Calculated properties

Q: What does r2SCAN meta-GGA give for Ni3FeSe4 [P-43m] (remark: has imaginary modes; without LO-TO splitting)?
A: The top zone-centre optical mode is 292 1/cm.

Q: What does r2SCAN + spin-orbit coupling give for conduction-band electrons in orthorhombic SrMgSi [Pnma] (remark: The undoped crystal's own electrons and holes change the coefficient by 10 μV/K or more up to 10¹⁸ per cm³ at 300 K, up to 10¹⁹ at 600 K and up to 10²⁰ at 900 K, and the second set's often at heavier doping and lower temperature too. Those values hang on the gap, and on giving electrons and holes the same relaxation time. r2SCAN usually makes a gap too narrow. HSE06 gives these bands a gap of 0.35 eV)?
A: The maximum PF/τ at 300 K is 13 ×10¹⁰ W/(m K² s), the maximum PF/τ at 600 K is 40 ×10¹⁰ W/(m K² s) and the maximum PF/τ at 900 K is 67 ×10¹⁰ W/(m K² s).

Q: What does r2SCAN+rVV10 give for tetragonal germanium ditelluride [I-42d] (at 600 K)?
A: The upper cut-off frequency enclosing 50% of the integrated spectral thermal conductivity κ(ω) for 100 nm grains is 31 1/cm and the upper cut-off frequency enclosing 90% of the integrated spectral thermal conductivity κ(ω) for 100 nm grains is 83 1/cm.

Task: estimate the r2SCAN meta-GGA result for cubic SrF2 [Fm-3m].
Answer: √⟨u²⟩ per Cartesian component for Sr at 298 K 0.082 angstrom and √⟨u²⟩ per Cartesian component for F at 298 K 0.100 angstrom